First-principles data

r2SCAN ΔSCF on HSE06 geometries predicts that an O atom (bonded to 1 Ga at 1.85 Å, 1 Zn at 1.92 Å and 1 In at 2.12 Å; 2.8 Å from the defect's centre; 4.1 Å into the amorphous InGaZnO4 from the interface) at an O vacancy (charge +2; 2.2 Å into the amorphous InGaZnO4 from the interface) in a stack of a-SiO2/a-InGaZnO4 stack (remark: atoms' shifts narrowly missed their lab check; one small model of the interface; includes a wider rearrangement of the stack; an unsure alignment; the defect has rebonded away from its first site) has an O 1s XPS peak shift toward higher binding energy from the average position inside the amorphous InGaZnO4 before the defect is introduced of 0.16 eV.
r2SCAN ΔSCF gives an O atom (neighbours In at 2.08 Å (which has 5 O), In at 2.09 Å (5 O), In at 2.24 Å (6 O); 2.63 Å from the defect) at an O vacancy (charge +2; the missing O was bonded to 2 In and 1 Ga; nearest metals Ga at 2.1 Å, In at 2.3 Å, In at 2.4 Å, In at 3.4 Å and In at 3.6 Å) in amorphous In-Ga mixed oxide with a molar In-to-Ga ratio of 2:1 (remark: not checked against measurements; a learned potential made the glass; without the cell's charged background, about 0.2 eV higher per unit of positive charge) an oxygen 1s core-level binding energy minus its mean value in the film without defects of -0.17 eV.
LAK ΔSCF on r2SCAN geometries gives an O atom (neighbours Ga at 1.85 Å (which has 4 O), Ga at 1.92 Å (5 O), Ga at 2.09 Å (5 O); 3.06 Å from the defect) at an O vacancy holding one H (charge +1; as H on metal; the missing O was bonded to 1 In, 1 Ga and 1 Zn; nearest metals Ga at 1.9 Å, In at 2.2 Å, Zn at 2.2 Å, Ga at 3.4 Å and Ga at 3.6 Å) in a-In–Ga–Zn–O with cation ratio In:Ga:Zn = 1:4:1 (remark: not checked against measurements; a learned potential made the glass; without the cell's charged background, about 0.2 eV higher per unit of positive charge) an oxygen 1s core-level binding energy minus its mean value in the film without defects of 0.28 eV.
LAK ΔSCF on r2SCAN geometries predicts that an O atom (of a hydroxyl; neighbours Zn at 2.04 Å (which has 4 O), Zn at 2.06 Å (4 O), Zn at 2.09 Å (4 O); H at 0.977 Å; 0.98 Å from the defect) at interstitial H (charge -1; as a hydroxyl; nearest metals Zn at 2.4 Å, Zn at 2.4 Å, Zn at 2.5 Å, Zn at 2.6 Å and Zn at 2.6 Å) in amorphous In-Zn mixed oxide with a molar In-to-Zn ratio of 1:5 (remark: a learned potential made the glass; it may ionize in a larger cell; metals trap two of the electrons, and in HSE06 such forms are almost never as stable as charge +1; includes a lasting rearrangement of the glass; without the cell's charged background, about 0.2 eV higher per unit of positive charge) has an oxygen 1s core-level binding energy minus its mean value in the film without defects of 1.97 eV.